Simulation summary

Task: estimate the LAK with a full core hole on r²SCAN geometries result for an O atom (neighbours Ga at 1.83 Å (which has 4 O), Ga at 1.99 Å (5 O), Zn at 2.09 Å (4 O); 3.23 Å from the defect) at an O vacancy (charge 0; the missing O was bonded to 2 Ga and 1 Zn; nearest metals Zn at 1.3 Å, Ga at 1.5 Å, Ga at 2.9 Å, Ga at 3.2 Å and Ga at 3.3 Å) in amorphous In-Ga-Zn oxide (In:Ga:Zn = 1:4:1) (remark: such values missed their lab check; a learned potential made the glass).
Answer: shift in the O K-edge absorption threshold with respect to the same atom without the defect -0.42 eV and O K-edge absorption centroid shift relative to the same atom without the defect 0.06 eV

Q: What does HSE06-D3(BJ)//r²SCAN+rVV10 give for the etch step (*Si)(*SiH)2Si(OH) + HF(g) → (*SiH)2SiF(OH) + *SiH (HF breaking the Si-Si back bond) on H-terminated Si(110) (one H per surface Si atom) (cell area 1.25 nm²) (remark: its k-points omit Γ, so the gap may be too wide)?
A: The computed energy gap Eg of the thin slab with its surface states prior to the reaction is 2.50 eV, the slab HOMO energy vs. vacuum before the reaction step is -5.63 eV, the vacuum-aligned LUMO level of the starting slab is -3.12 eV, the computed HOMO–LUMO gap of the thin slab at the transition state, including surface states is 2.40 eV and the computed post-reaction thin-slab bandgap (products adsorbed, surface states included) is 2.55 eV.

Task: estimate the LC-ωPBE-D3(BJ)/SMD//B3LYP-D4 result for the NH3-facilitated splitting of the Si–N linkage of Si(NHSiH3)(NH2)2-NH2 (a molecular model of silicon nitride) by water in aqueous media (associative pathway, 3 additional explicit waters, etchant concentration 1 mol/L) (remark: this method missed its lab check).
Answer: Gibbs energy ΔG of the Si–N bond-breaking transition state TS3 at 25 °C referenced to infinitely separated reactants 4.7 kJ mol⁻¹ and free energy of the product complex with respect to the isolated reactants at 25 °C -43.5 kJ mol⁻¹

Q: What does r2SCAN meta-GGA give for a Zn atom (neighbours O at 1.94, 1.96, 2.05 and 2.14 Å; nearest metal Ga at 2.89 Å; 5.11 Å from the defect) at an O vacancy with one H 2.9 Å away (charge 0; as H on metal; the missing O was bonded to 1 Ga and 3 Zn; the metals nearest to the vacant site are Zn at 1.7 Å, Zn at 1.9 Å, Ga at 3.4 Å, Zn at 3.4 Å and Ga at 3.6 Å) in non-crystalline Ga-Zn oxide of metal composition Ga:Zn = 1:2 (remark: not checked against measurements; a learned potential made the glass; the isotropic part lacks core polarization; this form is never the stable one in HSE06)?
A: The zinc-67 isotropic hyperfine constant is 8.5 MHz, the principal value of A(⁶⁷Zn) with the smallest magnitude is 8.2 MHz, the intermediate-magnitude principal value of the ⁶⁷Zn hyperfine tensor is 8.3 MHz and the zinc-67 principal hyperfine parameter A of largest magnitude is 8.9 MHz.

Task: estimate the ωB97M-V/SMD//B3LYP-D4 result for the second transition state in the aqueous oxidation of the Si-Si bond of SiF2-Si on an edge of a ten-atom cage cut from silicon and capped with H, as on a (100) face (a cluster model of silicon) by peracetic acid with HF (3 further explicit waters, etchant at 1 mol/L, its parts already together, multistep oxidation; at this point: Si-O forms, Si-Si breaks, O-O breaks and 2 H transfers).
Answer: Wiberg index of the scissile Si–Si bond to the leaving group 0.73, IAO partial charge of the central Si 1.26 e and leaving-silicon IAO charge 0.01 e

Task: estimate the DD-RSH-CAM result for a Rh-on-Zr substitution in tetragonal zirconium silicate (ZrSiO4) (space group I41/amd) (remark: less sure for a partly filled d or f shell).
Answer: charge-state transition level (0/+3) referenced to the VBM 1.42 eV, charge-state transition level (0/+3) under the CBM 6.57 eV, charge-state transition level (−1/0) referenced to the VBM 2.27 eV, charge-state transition level (−1/0) under the CBM 5.72 eV, charge-state transition level (−2/−1) referenced to the VBM 4.31 eV and charge-state transition level (−2/−1) under the CBM 3.69 eV

Q: What does rev-vdW-DF2//r²SCAN+rVV10 give for the ligand transfer F* + AlCl3 → Cl* + AlFCl2, which hands Cl to a top La atom (originally bonded to 9 F) on LaF3 (0001) (1.33 nm² supercell) (remark: not checked against measurements)?
A: The initial-state adsorption energy E_ads (negative values indicate binding) is -1.98 eV, the overall reaction energy, separated reactants to separated products is -0.35 eV, the ΔE from separated reactants to adsorbed products, prior to desorption is -2.53 eV and the desorption energy (E_des) of the gas-phase product is 2.18 eV.

Q: What does rev-vdW-DF2 give for the conversion of adsorbed Rh(acac)3 into adsorbed Rh(acac)2 plus adsorbed acac on Rh(111) covered beforehand with 0.6 acac per nm² (1.57 nm² cell, acac: acetylacetonate) (remark: an earlier saddle may be higher)?
A: The stretched Rh-O bond length in the TS geometry (bond breaking) is 2.85 Å, the magnitude of the imaginary frequency at the transition state in the rigid-slab approximation is 97 1/cm, the net charge on the adsorbate at the saddle point (Bader partitioning) is -0.95 e and the ZPE correction to Ea,fwd is -0.07 eV.

Q: What does r2SCAN meta-GGA give for interstitial Co in ceria (CeO2) (space group Fm-3m) (remark: this charge state isn't settled)?
A: The nearest-neighbor Co-O distance (charge state +5) is 1.90 Å.

Task: estimate the r2SCAN meta-GGA result for an O atom (bonded to 1 In, 1 Ga and 2 Zn; 2.71 Å from the defect) at interstitial H (charge -1; as H on metal; nearest metals Zn at 1.7 Å, Ga at 1.9 Å, Ga at 2.8 Å, In at 2.8 Å and Zn at 2.9 Å) in amorphous 1:3:6 indium-gallium-zinc oxide (remark: not checked against measurements; a learned potential made the glass; usually not the lowest form at this charge; without the cell's charged background, about 0.2 eV higher per unit of positive charge; with the core hole its sign may differ).
Answer: O 1s XPS binding energy shift (initial-state approximation) referenced to the mean of all O sites in the defect-free film 0.28 eV and initial-state ΔBE(O 1s) vs. the same atom without the defect 0.14 eV

Q: What does r²SCAN-D4/SMD//B3LYP-D4 give for Hf–O bond scission in Hf(OH)F2-OHf(OH)3, a molecular model of HfO2, via acidic hydrolysis with H3O⁺ in water (with 3 extra water molecules treated explicitly, 1 mol L⁻¹ etchant, via hydrolysis) (remark: this method missed its lab check; the change with temperature is unreliable; the metal has fewer neighbors than in many solids, so may react far more easily than its film; the metal may hold too few waters; ωB97M-V's barriers on metals are below measured ones; forms with a further bridge, which can be much lower, were left out)?
A: The log10 of the Eyring rate constant per bond (s⁻¹) at 80 °C and 1 M etchant is 3.2 and the log10 of the Eyring rate constant per bond (s⁻¹) at 160 °C and 1 M etchant is 5.0.

Task: estimate the HISS result for a vacancy on the Si site near the interface of SiO2 on the polar faces of 4H-polytype SiC, model 3 (5.8 Å from interface 1 toward the 4H-SiC bulk, Si face (0001) of 4H-SiC in contact with SiO2, C-coordinated site, CN = 4) (remark: one site in one model; the defect moves or rebonds away from this site; includes a wider rearrangement of the stack; the same calculation in HSE06 missed its lab check).
Answer: U_eff (q = +1) 0.86 eV and U_eff (q = 0) -0.06 eV

Q: What does r2SCAN meta-GGA give for Sb migration by the vacancy mechanism in TiAl3 (space group I4/mmm) (on Al's site, paired with a vacancy of Al, rich limits set by the pure elements or spontaneous vacancies, ignoring other compounds) (remark: this method missed its lab check; an upper bound; diffusion in real samples may be far faster)?
A: The Ea for diffusion, equilibrium cv, Ti-rich is 2.65 eV and the Ea for diffusion, equilibrium cv, Al-rich is 3.23 eV.

Task: estimate the r²SCAN+rVV10 on rev-vdW-DF2 geometries result for an ordered monolayer of the thiol C6H6S (R-SH → RS* + H*, R = phenyl, H* on a surface anion) on clean rutile GeO2(110) (3.74 molecules/nm², 2 per cell) (remark: not checked against measurements; sensitive to the slab's thickness).
Answer: SAM formation energy per molecule vs the unfunctionalized surface and gas-phase precursor (negative if exothermic) -1.51 eV

Task: estimate the HSE06 ΔSCF on r²SCAN+rVV10 geometries result for an N atom (bonded to 2 C and Hf; one of 2 alike) of intact adsorbed HfCp(NMe2)3 on fluorinated monoclinic HfO2(-111), with 18.3 F per nm² (coverage 0.76 per nm²) (remark: its lab check passed, but had no case like this; the surface is metastable, as it has a lower form; a bond of the surface opens).
Answer: EB(N 1s) (adsorbate-free surface E_vac = 0, calibrated to one experimental line) 404.25 eV

Task: estimate the DD-RSH-CAM result for a Pb-on-Mg substitution in rutile magnesium fluoride (remark: spin-orbit coupling matters here, and is left out; a charge may not be stable; the host's gap may be too wide).
Answer: charge-state transition level (+1/+2) referenced to the VBM 5.85 eV, charge-state transition level (+1/+2) under the CBM 8.37 eV, charge-state transition level (0/+1) referenced to the VBM 6.02 eV and charge-state transition level (0/+1) under the CBM 8.19 eV